CoAg3Al6 (P3m1), Ge substituting for Al (next to 1 Co), 1 in 18
functional: DFT (PBE)
density of states within about 0.4 eV of the Fermi level: 0.289 states/eV per atom

monoclinic NaLi3ScNbN4 (Pm, #6)
functional: DFT (PBEsol)
calculated band gap: 0.70 eV